DFT results

- C1 N1 Zr3 (R3m, #160), neutral missing carbon atom, 35 atoms per supercell, pure elements as reference: DFT-r2SCAN ΔEf 2.66 eV
- H6 Mn1 Na1 Rb2 (P-3m1, #164): DFT-r2SCAN average electron effective mass 1.29 m_e
- VPt (P4/mmm), (101) surface, 6.6 Å film: DFT-HSE06 work function φ 4.96 eV
- Ba1 Cu2 O8 Sr1 (P1, #1): DFT-r2SCAN volume 13.7 Å^3/atom
- Hg3 Te5 Zn2 (Imm2, #44): Stillinger-Weber (force field) lowest Γ-point phonon frequency excluding acoustic modes (imaginary reported as negative) 33.59 cm-1
- SnGe2Se2Te (Cmc21), (110) surface, 17.1 Å film: DFT-HSE06 average nearest-neighbour interatomic distance 2.635 angstrom, height difference between the highest and lowest nuclei in the film 16.01 angstrom, minimum nearest-neighbour distance 2.515 angstrom
- Cr1 Nb1 (Pm-3m, #221), (110) facet, 8.7 Å thick film: DFT-HSE06 work function φ 4.55 eV
- Sc4AgCu2Ga (R-3m): DFT-PBEsol electronic DOS in a window of about ±0.2 eV centered on the Fermi energy 0.824 states/eV per atom, G_Hill 39.91 GPa, Young's modulus E in the Hill approximation 104.9 GPa, c11 159.3 GPa, c12 67.03 GPa, c13 56.29 GPa
- As6 P9 S3 Sc16 Zr2 (P1, #1), widely separated impurity pair: HISS electronic DOS in a window of about ±0.4 eV centered on the Fermi energy 0.212 states/eV per atom
- Pt1 V7 (I4/mmm, #139): DFT-r2SCAN cell parameter a 4.220 angstrom, lattice constant c 11.98 angstrom, mass density 8.590 g cm⁻³, average nearest-neighbour interatomic distance 2.553 angstrom, minimum nearest-neighbour distance 2.532 angstrom
- Pt8 Ti1 (I4/mmm, #139): DFT-r2SCAN electronic DOS in a window of about ±0.4 eV centered on the Fermi energy 0.797 states/eV per atom
- In4 Pt1 (P4/nbm, #125), (101) facet, 4.3 Å thick film: WC theoretical band gap 0.00 eV